First-principles data

the gas-phase dissociative electron attachment e⁻ + FeCp(NH2) → Fe(NH2)⁻ + Cp was studied in PBE0-D3(BJ)//ωB97X-D3(BJ) (remark: not checked against measurements), where its thermochemical threshold at 0 K equals 2.69 eV.
Within CCSD(T)//ωB97X-D3(BJ), the gas-phase dissociative ionization e⁻ + Ga(NH2)3 → Ga(NH2)2 + NH2⁺ + 2 e⁻ (remark: not checked against measurements) is found to have a thermochemical threshold at 0 K of 15.01 eV.
the gas-phase dissociative electron attachment e⁻ + MoMeCl5 → MoCl5⁻ + CH3 was studied in B2GP-PLYP-D3(BJ)//ωB97X-D3(BJ) (remark: not checked against measurements), where its thermochemical threshold at 0 K equals -3.37 eV.
Within CCSD(T)//ωB97X-D3(BJ), the gas-phase ion-pair formation e⁻ + SiMe2(SH) → SiMe(SH)⁺ + CH3⁻ + e⁻ (remark: not checked against measurements) is found to have a thermochemical threshold at 0 K of 10.40 eV.
Within PBE0-D3(BJ)//ωB97X-D3(BJ), the gas-phase dissociative ionization e⁻ + LuMe3 → LuMe2 + CH3⁺ + 2 e⁻ (remark: not checked against measurements) is found to have a thermochemical threshold at 0 K of 12.70 eV.
Within CCSD(T)//ωB97X-D3(BJ), the gas-phase dissociative electron attachment e⁻ + MgCpBr → MgBr⁻ + Cp (remark: not checked against measurements) is found to have a thermochemical threshold at 0 K of 1.99 eV.
Within CCSD(T)//ωB97X-D3(BJ), the gas-phase dissociative ionization e⁻ + SiH2(NCMe) → SiH2⁺ + MeCN + 2 e⁻ (NCMe: acetonitrile) (remark: not checked against measurements) is found to have a thermochemical threshold at 0 K of 9.92 eV.
Within r2SCAN-D4//ωB97X-D3(BJ), the gas-phase dissociative ionization e⁻ + CH2C≡CH → C2H⁺ + CH2 + 2 e⁻ (parent molecule: propargyl radical) (remark: not checked against measurements) is found to have a thermochemical threshold at 0 K of 17.60 eV.
dissociative electron capture by gaseous ZnI2 to give ZnI + I⁻ was studied in ωB97M-V//ωB97X-D3(BJ) (remark: not checked against measurements), where its thermochemical threshold at 0 K equals 0.20 eV.
the gas-phase dissociative electron attachment e⁻ + Si(vinyl)Cl3 → Si(vinyl)Cl2 + Cl⁻ was studied in CCSD(T)//ωB97X-D3(BJ) (remark: not checked against measurements), where its thermochemical threshold at 0 K equals 1.23 eV.
the gas-phase dissociative electron attachment e⁻ + TiCl(NMe2) → Ti(NMe2)⁻ + Cl was studied in B2GP-PLYP-D3(BJ)//ωB97X-D3(BJ) (remark: not checked against measurements), where its thermochemical threshold at 0 K equals 4.48 eV.
the gas-phase dissociative ionization e⁻ + IrFCl2 → IrFCl⁺ + Cl + 2 e⁻ was studied in B2GP-PLYP-D3(BJ)//ωB97X-D3(BJ) (remark: not checked against measurements), where its thermochemical threshold at 0 K equals 12.66 eV.
the electron-induced ion-pair dissociation of gaseous W(CF3)F5 into CF3⁺ and WF5⁻ was studied in B2GP-PLYP-D3(BJ)//ωB97X-D3(BJ) (remark: not checked against measurements), where its thermochemical threshold at 0 K equals 8.54 eV.
Within r2SCAN-D4//ωB97X-D3(BJ), dissociative electron capture by gaseous CH2I2 to give CHI2 + H⁻ (remark: not checked against measurements) is found to have a thermochemical threshold at 0 K of 3.18 eV.
Within ωB97M-V//ωB97X-D3(BJ), the Sn(SiH3)⁺ + H + 2e⁻ channel in electron ionization of gaseous SnH(SiH3) (remark: not checked against measurements) is found to have a thermochemical threshold at 0 K of 9.66 eV.
the gas-phase dissociative electron attachment e⁻ + InMe3(C2H4) → InMe3⁻ + C2H4 was studied in CCSD(T)//ωB97X-D3(BJ) (remark: not checked against measurements), where its thermochemical threshold at 0 K equals 0.00 eV.